Calculated properties

Q: What does MACE-MPA-0 (machine-learned potential) give for Zr4SnC2Sb (P-6m2) (remark: without LO-TO splitting)?
A: The top optical phonon is 460 cm-1.

Q: What does DFT (PBEsol) give for GeSiCSn (Cc) (remark: without LO-TO splitting)?
A: The top optical phonon is 743 cm-1.

Task: estimate the PET-OMAD-S (machine-learned potential) result for CdHg2STe2 (C222) (remark: without LO-TO splitting).
Answer: top optical phonon 212 cm-1

Q: What does rigid-ion Morse (force field) give for ordered SrZr0.5Ti0.5O3 (C2/m) (remark: without LO-TO splitting)?
A: The top optical phonon is 914 cm-1.